| Compound | Symmetry | Method | net magnetization [Bohr magnetons per atom] |
|---|---|---|---|
| hexagonal MgPt₂Ge | P6₃/mmc | r2SCAN | 0.0 |
| orthorhombic Sr₅CaAl₂O₈F₂ | Fmm2 | r2SCAN | 0.0 |